{"compound": "CN4Ru4Ta", "space_group": "P3m1, no. 156", "method": "DFT-r2SCAN", "density of states N(E) averaged over approximately EF ± 0.2 eV [states/eV per atom]": 0.780}
{"compound": "TaFeAuAl", "space_group": "F-43m", "method": "DFT-PBEsol", "remark": "not the ground state", "density of states N(E) averaged over approximately EF ± 0.2 eV [states/eV per atom]": 0.566, "Fermi-surface average of vF [10⁵ m/s]": 4.196, "spin polarization near the Fermi level [%]": -36.14, "elastic stiffness coefficient c11 [GPa]": 175.1, "elastic stiffness coefficient c12 [GPa]": 192.0, "elastic stiffness coefficient c44 [GPa]": 59.79}